First-principles data

Q: What does r2SCAN+rVV10 give for SiMe3(OH) adsorbed on bare RuAl(110) (undissociated, 1.00 molecules/nm²)?
A: The shortest bond from adsorbate O to surface Ru is 2.27 angstrom, the largest Si-O bond length change upon adsorption is 0.033 angstrom and the largest C-H bond length change upon adsorption is 0.020 angstrom.

Q: What does ωB97X-D3(BJ) give for gaseous AlH(OSiH3)⁻ (singlet, anion of: hydrido(siloxo)aluminium)?
A: The distance from central Al to ligand H is 1.731 angstrom, the Al–O distance is 1.811 angstrom and the H–Al–O angle is 94 deg.

Task: estimate the r2SCAN on HSE06 geometries result for a vacancy of O in monoclinic ZrO2 (space group P21/c) (charge +1, spin 1/2, on the O site with 3 Zr at a mean 2.09 Å, about C1 symmetry, nucleus: O with 4 Zr at 2.13 to 2.31 Å, 6.09 Å from the atom with the most spin).
Answer: ¹⁷O CQ -0.96 MHz and N↑ − N↓ in the atom's Voronoi cell 0.011 electrons

Q: What does transition-state theory on rev-vdW-DF2//r2SCAN+rVV10 give for the reaction OH* + aniline → NHPh* + H2O on TiN(111), with a full layer of O in the places of the next N, and H on one O in three (0.93 nm² cell, gas at 10 Pa) (remark: this method missed its lab check on sticking probabilities)?
A: The log₁₀ of the net reaction rate per surface site (s⁻¹) at 150 °C, side reactions ignored is -31.3, the log₁₀ of the net reaction rate per surface site (s⁻¹) at 250 °C, side reactions ignored is -25.5, the log₁₀ of the net reaction rate per surface site (s⁻¹) at 350 °C, side reactions ignored is -21.6 and the log₁₀ of the net reaction rate per surface site (s⁻¹) at 450 °C, side reactions ignored is -18.7.

Q: What does r2SCAN+rVV10 give for the reaction O-[C2H6ClSi]* + Ru(EtCp)2 → O-Ru(EtCp)* + [C2H6ClSi]EtCp (Ru(EtCp)2 = bis(ethylcyclopentadienyl)ruthenium) at a full inhibitor layer of dichlorodimethylsilane (bound by SiMe2Cl2 + H* → SiC2H6Cl* + HCl; 2.8 per nm²), less one molecule per cell, on amorphous SiO2 with 4.1×10¹⁴ OH/cm² (1.45 nm² supercell) (remark: not checked against measurements; one patch of a glass that a learned potential made; the slab has a lower form)?
A: The overall energy change of reaction from isolated reactants to isolated products is 3.16 eV.

Q: What does HSE06 on r2SCAN+rVV10 geometries give for P42/nmc-phase ZrO2 whose cation sites are 6.25% B and whose O sites are 1.56% vacant, the vacancies compensating the dopant (0 GPa, Zr30B2O63 quasirandom supercell, single configuration) (remark: not checked against measurements; the tetragonal cell is distorted, and is tetragonal only on average)?
A: The highest occupied state relative to that of the ferroelectric Pca2_1 phase (anion alignment) is 0.01 eV and the E_CBM − E_CBM(polar Pca21 phase), aligned at the anions is 0.15 eV.

Q: What does r²SCAN give for an O atom (bonded to 4 In; 3.25 Å from the defect) at interstitial H (charge +1; as a hydroxyl; nearest metals In at 2.6 Å, In at 2.6 Å, In at 3.0 Å, In at 3.1 Å and In at 3.2 Å) in amorphous multicomponent oxide with In, Ga and Zn cations in a mole ratio of 10:1:1 (remark: not checked against measurements; a learned potential made the glass; includes a lasting rearrangement of the glass; without the cell's charged background, about 0.2 eV higher per unit of positive charge; with the core hole its sign may differ)?
A: The initial-state ΔBE(O 1s) vs. the O mean in the defect-free film is 0.09 eV and the initial-state ΔBE(O 1s) vs. the same atom without the defect is 0.24 eV.

Q: What does PBEsol on rescaled r2SCAN geometries give for a freestanding 0.74 nm thick membrane with (10-10) surface orientation, made of VSi2 (space group No. 180) (11 atomic planes, both surfaces truncated at the Si plane 0.64 Å above the next Si plane) (remark: not checked against measurements)?
A: The formation energy per atom relative to the bulk compound at 0 K (chemical potential of excess atoms taken from silicon in the diamond structure) is 0.444 eV per atom and the E_excess/A_nominal at 0 K (surplus atoms vs. diamond Si) is 2.11 J m-2.

Q: What does ωB97M-V//ωB97X-D3(BJ) give for the gas-phase ion-pair formation e⁻ + InH2(iPr) → InH(iPr)⁺ + H⁻ + e⁻ (remark: not checked against measurements)?
A: The minimum energy thermochemically required for the reaction at 0 K is 8.28 eV.

Q: What does rev-vdW-DF2 give for MoF6 adsorbed on the (110) facet of Mo3Si with Si as the terminating layer (remark: this method missed its lab check on binding energies)?
A: The harmonic-oscillator adsorption free energy at 10 Pa, 200 °C is -0.84 eV, the harmonic-oscillator adsorption free energy at 10 Pa, 300 °C is -0.61 eV and the harmonic-oscillator adsorption free energy at 10 Pa, 400 °C is -0.38 eV.

Task: estimate the r2SCAN+rVV10 result for one CO2 molecule in Si32P4O74 supercell representing PSG with Si/P = 8 (energetically preferred site in one glass model, centered 2.7 Å from the nearest atom of the unperturbed network, closest approach C–O at 2.86 Å, guest at rest) (remark: the glass is a bond-switching model; bonds of the glass change).
Answer: 7th largest harmonic wavenumber of the guest species with the host immobilized 80 1/cm, 8th largest harmonic wavenumber of the guest species with the host immobilized 60 1/cm and 9th largest harmonic wavenumber of the guest species with the host immobilized 50 1/cm

Task: estimate the rev-vdW-DF2//r2SCAN+rVV10 result for the reaction GeH4(g) → GeH3* + H* (dissociative adsorption) at the two atoms of one dimer (bare Si and bare Si) on clean Si(001)-2×1, with one As atom just under the site (2.36 nm² cell) (remark: r2SCAN+rVV10 missed its lab check on barriers).
Answer: activation energy with respect to the adsorbed reactant 0.45 eV, saddle-point energy relative to the separated reactants 0.05 eV, reverse barrier 2.04 eV and overall reaction barrier, maximum energy rise from any state to a subsequent state 0.45 eV

Q: What does LAK on r2SCAN geometries give for an H atom (neighbours Zn at 1.71 Å (which has 4 O), Zn at 1.75 Å (3 O); nearest O at 2.42 and 2.52 Å) at interstitial H (charge 0; as H on metal; nearest metals Zn at 1.7 Å, Zn at 1.7 Å, Zn at 2.4 Å, Ga at 3.0 Å and Ga at 3.3 Å) in amorphous gallium zinc oxide with an atomic Ga:Zn ratio of 1:5 (remark: a learned potential made the glass; this form is never the stable one in HSE06)?
A: The integrated s spin density within the atom's PAW sphere is 0.143 electrons.

Task: estimate the optB88-vdW//rev-vdW-DF2 result for Ti(CH2)(CH3)Cp2 adsorbed on Si/Ti-terminated C54-TiSi2(131) (axes a < b < c) (remark: the same calculation in rev-vdW-DF2 missed its lab check).
Answer: formation energy referenced to solid Ti and gas-phase CH4 and H2 9.77 eV

Task: estimate the RPBE on r2SCAN+rVV10 geometries result for one Li atom on a free-standing trigonal-prismatic (1H) WS2 monolayer missing one S atom from its upper face (remark: the same calculation in r2SCAN+rVV10 missed its lab check).
Answer: maximum binding energy over all sites, relative to the free atom (positive = bound) 2.01 eV and ΔE_min (ref. adatom on pristine sheet) -1.07 eV

Task: estimate the ωB97M-V/C-PCM//B3LYP-D4 result for the aqueous cleavage of the B-N bond of B(OH)2-NHBH2 (a cluster model of boron nitride) by H3PO4 (extra explicit waters: 3, etchant: 1 M, mechanism: associative) (remark: this method missed its lab check; the change with temperature is unreliable).
Answer: decadic logarithm of the Eyring–Polanyi rate per bond in s⁻¹ at 80 °C with etchant at 1 mol dm⁻³ -3.5 and decadic logarithm of the Eyring–Polanyi rate per bond in s⁻¹ at 160 °C with etchant at 1 mol dm⁻³ -2.4